Computed values

r2SCAN gives Cu₂MgO₄ (copper magnesium oxide) (space group I4₁/amd) (T = 600 K) a median free path ℓ of the phonons that carry heat of 19 nm, a median v_g of heat-carrying phonons of 4.1 km s⁻¹ and a median lifetime of heat-carrying phonons of 4.5 ps.

r²SCAN and r²SCAN+rVV10 predicts that Cu₃TaTe₃S (space group R3m) has an ordinary refractive index of 2.904 and a n (E ∥ c) of 2.767.

r²SCAN+SOC predicts that hole-type charge carriers in BiInO₃ (bismuth indium oxide) (space group R3c) has a Seebeck coefficient at room temperature and a carrier concentration of 1e+18 cm⁻³ of 779 μV/K, a Seebeck coefficient at room temperature and a carrier concentration of 1e+19 cm⁻³ of 580 μV/K, a Seebeck coefficient at room temperature and a carrier concentration of 1e+20 cm⁻³ of 382 μV/K and a Seebeck coefficient at room temperature and a carrier concentration of 1e+21 cm⁻³ of 187 μV/K.

HSE06 gives Ba₂Ir₃O₁₀ (barium iridium oxide) (space group C2/m) an electronic contribution to the dielectric constant of 8.50, a RI of 2.91, an optical birefringence of 0.415, a reflectance in the transparent region below the gap of 0.239 and an optical polarizability of 33.3 Å³ per formula unit.